1. Sc$_2$GaAl$_3$N$_6$ in No. 12: WC directionally averaged hole effective mass (harmonic mean) 0.515 m_0